Calculated properties

formula	space group	case	measured	method	remark	electron affinity (EA) [eV]
PbSnS2	Amm2	(010) surface, 8.2 Å film	-	r2SCAN meta-GGA	-	3.96
sodium tetrathiostannate	P4̄2₁c	(0 0 1)-oriented surface, 10.4 Å thick	-	GGA-PBE	-	3.43
ordered Cd₀.₅Hg₀.₅S	R3m	(112̄0)-oriented surface, 10.5 Å thick	-	PBE0@PBE	-	4.33
tetradymite-type Bi₂Se₂Te	-	freestanding sheet, 3 ML	-	GGA-PBE	-	4.57
WTaS₄	Cm	freestanding sheet, 1L	-	PBE+D3(BJ)	-	5.61
ScSbSeTe2	Cm	sheet, 2 layers	-	PBE+D3(BJ)	-	4.61
ordered InSe₀.₅S₀.₅	P3̄m1	freestanding sheet, 4 ML	-	vdW-DF-cx	-	4.86
ZrSiN₂F₂	-	(010) surface slab, slab thickness of about 7 Å, surface indexed in the ordered cell	-	HSE06@PBE	-	2.66
chalcopyrite magnesium silicon arsenide	-	(1 1 0)-oriented surface, 4.2 Å thick	-	revPBE+D3(BJ)	-	3.98
PtSnSe₄	C2/m	freestanding sheet, 1L	-	DFT-LDA	-	4.94
BiTeI	P63mc	sheet, 1 layer	-	rVV10	doubtful	4.18
ordered Ga₀.₂₅Al₀.₇₅As	Cm	(0 1 0)-oriented surface, 9.9 Å thick	-	DFT-LDA	-	4.17
ordered GaAs₀.₄Sb₀.₆	Imm2	(1 0 0)-oriented surface, 8.4 Å thick	-	GGA-PBEsol	-	3.99
aluminum nitride	F4̄3m	(1 1 0)-oriented surface, 4.7 Å thick	AlN (P63mc): electron affinity = 1.9 eV	GGA-PBEsol	-	3.54
SrHfSbBi	R3m	(112̄0)-oriented surface, 4.3 Å thick	-	GGA-PBEsol	-	3.47
3C-SiC	F-43m	(110) surface, 9.2 Å film, hydrogen-capped	-	r²SCAN+D3(BJ)	-	2.89